Compound & System & Method & Remark & Result \\
\hline
Al substituting for Cu at the coincidence interface of Al-terminated θ-CuAl2(001) with two sheets of graphene & area per antisite: 1.08 nm², matched surface cells: 3:20, rotation: 15°, graphene strain: 3.5% and -0.4% & r2SCAN+rVV10 & not checked against measurements; an idealized interface, with no sites tried inside the graphene & surface segregation energy of an antisite defect in bulk CuAl2 to the CuAl2 fracture surface, negative if bound -0.04 eV \\
S substituting for Al at the coincidence interface of Al-terminated θ-CuAl2(001) with Ti(0001) & solute coverage 1 atom per 1.08 nm², 3:15 coincidence cell, 15° rotation, Ti strained 0.1% and -3.6% & r2SCAN & not checked against measurements; an idealized interface, with no sites tried inside the Ti; the partner has distorted; a lower, rearranged form isn't counted; the host has moments that may be an artifact; the interface was relaxed in a higher electronic state; the conductor would break within itself first & free-surface segregation energy from a substitutional site in bulk CuAl2 (negative if bound) (solute on the Ti fracture surface) -3.74 eV \\
Al substituting for Cu at the metastable form of the coincidence interface of Al-terminated θ-CuAl2(001) with N-terminated WC-type TaN(0001) & Γ = 1/1.08 nm⁻² (antisite atoms), 3:15 surface-cell registry, azimuthal rotation 15°, TaN strained 0.1% and -3.7% & r2SCAN & not checked against measurements; an idealized interface, with no sites tried inside the TaN; the clean interface may be only metastable; a lower structure may exist; the fracture surfaces are metastable; the conductor would break within itself first & surface segregation energy of an antisite defect in bulk CuAl2 to the CuAl2 fracture surface, negative if bound -0.88 eV \\
Al substituting for Cu at the coincidence interface of Al-terminated θ-CuAl2(001) with O-terminated α-quartz SiO2(0001) & Γ = 1/1.08 nm⁻² (antisite atoms), 3:5 surface-cell registry, azimuthal rotation 15°, SiO2 strained 3.5% and -0.4% & r2SCAN & not checked against measurements; an idealized interface, with no sites tried inside the SiO2; the partner has distorted; the conductor would break within itself first; the fracture surfaces are metastable; the bare oxygen-rich face may have a lower form & surface segregation energy of an antisite defect in bulk CuAl2 to the CuAl2 fracture surface, negative if bound -0.09 eV \\
S substituting for Al at the coincidence interface of Al-terminated θ-CuAl2(001) with TiN(001) & areal solute density 1/0.72 nm⁻², commensurate 1:4 surface cells, θ = 0°, ε(TiN) = 0.3%, 0.3% & r2SCAN & not checked against measurements; an idealized interface, with no sites tried inside the TiN & surface segregation energy from a substitutional site in bulk CuAl2 to the TiN fracture surface (negative if favorable) -0.56 eV \\